Compound  Symmetry  Case  Method  Remark  Result
tetragonal SiS2  I-42d  -0.75% biaxial strain in the (001) plane  PET-OMat-S (machine-learned potential)  -  frequency of the lowest Γ-point optical mode (negative values denote imaginary frequencies) 108.9 cm⁻¹
monoclinic CoIn2Na3O6  C2/m, #12  -  HSE03  -  theoretical min. direct gap 4.018 eV
hexagonal Ge3Pt4Si3  P-6m2, #187  +3% uniaxial strain parallel to [11-20]  DFT-PBEsol  -  theoretical bandgap 0.0 eV
cubic AgBiLi2  Fm-3m, #225  -  DFT-PBEsol  -  enthalpy of formation -0.4 eV/atom
tetragonal BrClInK  P4mm, #99  -  GW (G₀W₀@PBE)  -  theoretical bandgap 4.0 eV
monoclinic Al2AsGa2P3  Cm, #8  -  DFT-PBE  -  theoretical min. direct gap 1.228 eV
orthorhombic Co6P3W2  Pmmn, #59  -  DFT-PBE  -  maximum site-projected spin moment 0.410 μB
hexagonal AlP3Sc2  P-6m2, #187  5 GPa  DFT-r2SCAN  -  average DOS within approximately ±0.2 eV of the Fermi level 0.159 states/eV per atom
Ti2SiGe  Pmmm  +1.5% biaxial strain in the (001) plane  DFT-PBE  -  average volume per atom 16 Å^3/atom
tetragonal LuNbO4  P-4m2, #115  -  WC  -  hole effective mass (harmonic mean over directions) 1.439 m0
monoclinic MoN2W  C2/m, #12  +0.8% uniaxial strain parallel to [010]  DFT-PBEsol  -  average volume per atom 10 Å^3/atom
monoclinic Ge5Si6Sn  Cm, #8  -  PET-OMAD-S (machine-learned potential)  -  average volume per atom 22 Å^3/atom
orthorhombic C9Si7  Pmm2, #25  2 GPa  r2SCAN+rVV10  -  average volume per atom 13 Å^3/atom
NaBaGaF6  P312  -  DFT-PBE  -  bulk modulus K 48 GPa
rhombohedral FeTe2Zn  R3m, #160  -  r2SCAN+rVV10  not the ground state  average DOS within approximately ±0.2 eV of the Fermi level 0.441 states/eV per atom; avg. Fermi velocity vF 3.258 10⁵ m/s; spin polarisation near the Fermi level -63.80 %; maximum site-projected spin moment 3.346 μB
demicheleite-(Br) (BiBrS)  -  biaxially strained by +2% in the (010) plane  revPBE+D3(BJ)  doubtful  hole effective mass (harmonic mean over directions) 1.054 m0